compound & space group & system & method & result \\
\hline
ordered Hf0.25Zr0.75Sb0.5As0.5 & P3m1 & Ge(As) center (next to 6 Zr), site fraction 1/8 & r²SCAN & energy of substitution 0.9 eV \\
Cs3Tl2GaO6 & C2/m & - & GGA-PBEsol & polycrystalline shear modulus in the Voigt-Reuss-Hill approximation 30.96 GPa; VRH-averaged elastic modulus E 83.14 GPa; ΔE_mix vs. R-3m CsTlO2 and R-3m CsGaO2 5.227 meV atom⁻¹; νH 0.343; speed of sound (longitudinal, polycrystalline) 4.011 km/s; transverse sound velocity vt of the polycrystalline aggregate 1.962 km/s \\